Calculated properties

r2SCAN+rVV10 shifted to the HSE06 gap run on CsAgPu2S4 (Cmcm, orthorhombic) finished: refractive index na at 589 nm = 3.19, n (E ∥ b, λ = 589 nm) = 2.46, index of refraction for c-polarized light (589 nm) = 2.56
r2SCAN shifted to the HSE06 gap run on HgPu(PO4)2 (C2/m, monoclinic) finished: refractive index along c* at a wavelength of 589 nm = 1.73, n (E ∥ b, λ = 589 nm) = 1.74, refractive index na at 589 nm = 1.82
r2SCAN shifted to the HSE06 gap run on SmP5O14 (P21/c, monoclinic) finished: RI at 589 nm (29° from the c axis) = 1.61, real part of the refractive index at 589 nm with the electric field 29° off the a axis = 1.61, n (E ∥ b, λ = 589 nm) = 1.63
r2SCAN shifted to the HSE06 gap run on TbCu(SO4)(OH)3 (Pnma, orthorhombic) finished: refractive index na at 589 nm = 1.63, n (E ∥ b, λ = 589 nm) = 1.66, index of refraction for c-polarized light (589 nm) = 1.67
r2SCAN shifted to the HSE06 gap run on KErP2S7 (P21/c, monoclinic) finished: real part of the refractive index at 589 nm with the electric field 7° off the a axis = 2.23, n (E ∥ b, λ = 589 nm) = 2.32, refractive index (589 nm, nearly ⊥ ab plane) = 2.39
r2SCAN shifted to the HSE06 gap run on Na2ZnCl4 (Pnma, orthorhombic) finished: refractive index na at 589 nm = 1.62, n (E ∥ b, λ = 589 nm) = 1.62, index of refraction for c-polarized light (589 nm) = 1.64
r2SCAN shifted to the HSE06 gap run on CsMoO2F3 (Imma, orthorhombic) finished: refractive index na at 589 nm = 1.84, n (E ∥ b, λ = 589 nm) = 1.60, index of refraction for c-polarized light (589 nm) = 1.70
r2SCAN+U shifted to the HSE06 gap run on K3Ni2O4 (P21/m, monoclinic) finished: RI at 589 nm (22° from the c axis) = 1.82, real part of the refractive index at 589 nm with the electric field 44° off the a axis = 1.98, n (E ∥ b, λ = 589 nm) = 2.64
r2SCAN+rVV10 shifted to the HSE06 gap run on NaTlCuCl6 (C2, monoclinic) finished: real part of the refractive index at 589 nm with the electric field 41° off the a axis = 1.79, RI at 589 nm (45° from the c axis) = 1.94, n (E ∥ b, λ = 589 nm) = 1.96
r2SCAN shifted to the HSE06 gap run on Ca3Ga2O6 (I4/mmm, tetragonal) finished: ordinary-ray index of refraction at a wavelength of 589 nm = 1.91, index of refraction for c-polarized light (589 nm) = 1.89
r2SCAN shifted to the HSE06 gap run on PtGeAs (P21/c, monoclinic) finished: n (E ∥ b, λ = 589 nm) = 4.16, refractive index at 589 nm normal to the bc plane = 4.45, index of refraction for c-polarized light (589 nm) = 4.85
r2SCAN shifted to the HSE06 gap run on Li4PbPtO6 (C2) finished: refractive index along c* at a wavelength of 589 nm = 2.14, refractive index na at 589 nm = 2.32, n (E ∥ b, λ = 589 nm) = 2.34
r2SCAN shifted to the HSE06 gap run on RbK2Cu3P2 (R-3m) finished: ordinary-ray index of refraction at a wavelength of 589 nm = 3.44, index of refraction for c-polarized light (589 nm) = 2.70
r2SCAN shifted to the HSE06 gap run on CsRb2OsO4 (I-4m2, tetragonal) finished: ordinary-ray index of refraction at a wavelength of 589 nm = 2.08, index of refraction for c-polarized light (589 nm) = 1.74
r2SCAN+rVV10 shifted to the HSE06 gap run on C16H10Se4 (P21/c) finished: RI at 589 nm (26° from the c axis) = 2.00, n (E ∥ b, λ = 589 nm) = 2.32, real part of the refractive index at 589 nm with the electric field 24° off the a axis = 2.77
r2SCAN shifted to the HSE06 gap run on Rb2TeF8 (Imm2, orthorhombic) finished: refractive index na at 589 nm = 1.46, n (E ∥ b, λ = 589 nm) = 1.47, index of refraction for c-polarized light (589 nm) = 1.44
r2SCAN shifted to the HSE06 gap run on Bi2AmO4I (P4/mmm) finished: ordinary-ray index of refraction at a wavelength of 589 nm = 2.46, index of refraction for c-polarized light (589 nm) = 2.35
r2SCAN+U+rVV10 shifted to the HSE06 gap run on MnFeBr4 (C2/m, monoclinic) finished: refractive index along c* at a wavelength of 589 nm = 1.98, refractive index na at 589 nm = 2.03, n (E ∥ b, λ = 589 nm) = 2.05
r2SCAN+rVV10 shifted to the HSE06 gap run on Bi2Sb2Te3Se3 (R3m, rhombohedral) finished: ordinary-ray index of refraction at a wavelength of 589 nm = 6.14, index of refraction for c-polarized light (589 nm) = 5.83
r2SCAN+rVV10 shifted to the HSE06 gap run on Cs2TeI4Br2 (I4/mmm, tetragonal) finished: ordinary-ray index of refraction at a wavelength of 589 nm = 3.18, index of refraction for c-polarized light (589 nm) = 2.49
r2SCAN+rVV10 shifted to the HSE06 gap run on CsGa3S5 (P21/c, monoclinic) finished: RI at 589 nm (13° from the c axis) = 2.18, n (E ∥ b, λ = 589 nm) = 2.21, real part of the refractive index at 589 nm with the electric field 14° off the a axis = 2.24
r2SCAN+rVV10 shifted to the HSE06 gap run on HAsO3 (P21/c, monoclinic) finished: real part of the refractive index at 589 nm with the electric field 10° off the a axis = 1.65, n (E ∥ b, λ = 589 nm) = 1.69, refractive index (589 nm, nearly ⊥ ab plane) = 1.74
r2SCAN shifted to the HSE06 gap + spin-orbit coupling run on Cs3Ca2At2Br5 (I4/mmm, tetragonal) finished: ordinary-ray index of refraction at a wavelength of 589 nm = 1.85, index of refraction for c-polarized light (589 nm) = 1.89
r2SCAN+rVV10 shifted to the HSE06 gap run on BaSiSe3 (P21/c, monoclinic) finished: refractive index na at 589 nm = 2.19, n (E ∥ b, λ = 589 nm) = 2.33, refractive index along c* at a wavelength of 589 nm = 2.34